{"formula": "amorphous SiO2 with 4.1 OH per nm²", "case": "etch step (*O)2SiF(OH) + HF(g) → (*O)SiF2(OH) + *OH (HF breaking the Si-O back bond), at a site where one Si atom starts bonded to F at 1.59, O at 1.59, O at 1.61, O at 1.63 Å, 1.45 nm² cell", "xc": "RPBE//r2SCAN+rVV10", "remark": "r2SCAN+rVV10 missed its lab check on barriers; a higher saddle may lie on the way; one patch of a glass that a learned potential made; one site of one small amorphous model; the reference surface relaxed to a lower form; the surface is metastable, as it has a lower form", "activation barrier relative to the adsorbed state [eV]": 1.18, "transition-state energy relative to the separated reactants [eV]": 0.89, "transition-state energy relative to the final state, ETS − EFS [eV]": 0.87}